First-principles data

## clean Si(001)-2×1, band of the Si-H stretch of SiH bonded to Ge and two Si (one mode per cell) at the reacting site after the step SiH2Cl2(g) → SiHCl2* + H* (at the two atoms of one dimer (bare Si and bare Ge)), 2.4 nm² cell
rev-vdW-DF2 results
remark: not checked against measurements; the product may have lower forms
per-cell infrared absorption intensity for light polarized normal to the surface: 8.6 km/mol